Calculated properties

According to r²SCAN, the (110) surface of Pt2Al (Fm-3m) has a work function of 5.05 eV.

At the r²SCAN level, the (101̄0) Hf₅Si₃B surface (#193) shows a work function of 4.51 eV.

According to r²SCAN, the (041) SmNiB₄ surface (#55) (spin-unpolarized) has a work function of 3.67 eV.

According to GGA-PBEsol, the (111) Ba₂HfNbO₆ surface (#225) has a work function of 3.33 eV.